Simulation summary

Mg3Mn2O8 (space group Cmce)
functional: r2SCAN+U
effective electron mass in the b direction: 1.3 m0
conduction-band effective mass along c: 18 m0
electron effective mass m_e* along the a direction: 18 m0

CuHf4Si4 (space group C2/m, monoclinic)
functional: r2SCAN
Hf 5d electron count per atom (filled states): 3.3
centroid of the occupied Hf 5d PDOS (E_F = 0): -2.47 eV
Cu 3d electron count per atom (filled states): 9.6
centroid of the occupied Cu 3d PDOS (E_F = 0): -3.96 eV
Si 3p electron count per atom (filled states): 3.0
centroid of the occupied Si 3p PDOS (E_F = 0): -3.97 eV

B4TaZr (space group P6/mmm, hexagonal)
functional: r2SCAN
Drude plasma energy ħΩ_p: 7.38 eV
√⟨v_F²⟩: 9.77 ×10⁵ m/s
ρλ: 8.98 ×10⁻¹⁶ Ω m²
smallest principal plasma frequency: 7.02 eV
largest principal plasma frequency: 7.55 eV
best-axis ρλ: 8.56 ×10⁻¹⁶ Ω m²

Ce2I6Sc (space group C2/m, monoclinic)
functional: r2SCAN+rVV10
absolute local spin moment on Ce including SOC: 1.49 Bohr magnetons
absolute local spin moment on Sc including SOC: 0.61 Bohr magnetons
net spin moment μ_S from a spin-orbit calculation: 4.98 μB per formula unit

Bi2MgSc (space group R3m, rhombohedral)
functional: r2SCAN+rVV10
interband ε_2 at 0.5 eV: 7.4
interband ε_2 at 0.75 eV: 7.6
interband ε_2 at 1 eV: 7.8
interband ε_2 at 1.25 eV: 9.7
interband ε_2 at 1.5 eV: 16
interband ε_2 at 2 eV: 18

Ta3Mn8Al (space group P3m1)
functional: r2SCAN
Drude plasma energy ħΩ_p: 1.20 eV
√⟨v_F²⟩: 1.23 ×10⁵ m/s
ρλ: 46.1 ×10⁻¹⁶ Ω m²
smallest principal plasma frequency: 1.14 eV
largest principal plasma frequency: 1.32 eV
best-axis ρλ: 39.3 ×10⁻¹⁶ Ω m²

Rh4PtIn5 (space group P4/mmm)
functional: r2SCAN
DOS at the Fermi level (SOC included): 0.37 per eV per atom

C13H14F3NO3 (space group P21)
functional: r2SCAN+rVV10
a-axis hole effective mass: 4.0 m0
b-axis hole mass m_h,b: 7.8 m0

CaCuO2 (space group P4/mmm)
functional: r2SCAN
E_f: -2.0 eV per atom

HfMg4N8Nb3 (space group R-3m, rhombohedral)
functional: r2SCAN
DOS at the Fermi level (SOC included): 0.25 per eV per atom
E_coh (SOC): 5.71 eV per atom

O12RbSe2V3 (space group P6_3, hexagonal)
functional: r2SCAN
band-gap shift per unit pressure: -2.3 meV/GPa
calculated derivative of the band gap with respect to ln V: 0.08 eV
calculated change in the smallest direct energy gap per unit volumetric strain: 0.07 eV
K: 35.1 GPa

Hg3K2Te2 (space group C2/m, monoclinic)
functional: r2SCAN+rVV10 shifted to the HSE06 gap
RI (long-wavelength limit): 3.41
ε_∞: 11.6
n(589 nm): 3.80
Δn(λ → ∞): 0.253
birefringence (λ = 589 nm): 1.362
lowest photon energy with direct absorption coefficient α_dir ≥ 1 μm⁻¹: 0.73 eV

Ba2Au3Ga4Ge (space group P-4m2)
functional: r2SCAN
Au–Ga nearest-neighbor distance: 2.64 angstrom
Ga–Ge nearest-neighbor distance: 2.69 angstrom
Ba–Ga nearest-neighbor distance: 3.51 angstrom

Rb4BiPu3Se8 (space group R-3m)
functional: r2SCAN+rVV10 shifted to the HSE06 gap
RI (long-wavelength limit): 2.31
ε_∞: 5.33
n(589 nm): 2.46
Δn(λ → ∞): 0.212
birefringence (λ = 589 nm): 0.304
lowest photon energy with direct absorption coefficient α_dir ≥ 1 μm⁻¹: 2.57 eV

AgAu2La2 (space group P4/mbm, tetragonal)
functional: r2SCAN
E_f: -0.7 eV per atom

CuNbSc2 (space group P4/mmm, tetragonal)
functional: r2SCAN
E_f: 0.0 eV per atom

ZrRuPdIn (space group F-43m)
functional: r2SCAN
remark: elastically unstable
mass per unit volume: 9.93 g/cm³

AuHfN (space group R-3m, rhombohedral)
functional: r2SCAN
E_f: -1.2 eV per atom

FIOSr2 (space group Cmme, orthorhombic)
functional: r2SCAN+rVV10
avg. Bader vol. (Sr): 18.9 Å^3
avg. Bader vol. (O): 16.8 Å^3
avg. Bader vol. (I): 50.9 Å^3
avg. Bader vol. (F): 15.4 Å^3

ordered Sr0.5Ca0.5O2 (space group C2/m, monoclinic)
functional: r2SCAN
electron band mass: 0.75 m0

Br8Ga2NpPb (space group P2/m, monoclinic)
functional: r2SCAN+rVV10
net magnetization: 0.0 Bohr magnetons per atom

SrCa3Cu2O6 (space group Cm)
functional: r2SCAN
elastic stiffness constant C46: 14.4 GPa

Lu2Ir2O7 (space group Fd-3m)
functional: r2SCAN
elastic stiffness constant C11: 362 GPa
elastic stiffness constant C12: 157 GPa
elastic stiffness constant C44: 93.7 GPa

NiCuZn2 (space group Fm-3m)
functional: r2SCAN
L*: 75
CIE a*: 14
b* (CIELAB color): -1
CIELAB chroma C*: 14